[HSE] monoclinic NbLuSr₂O₆ in C2/m, #12: mean Lu-site bond distance (CN = 6) = 2.202 Å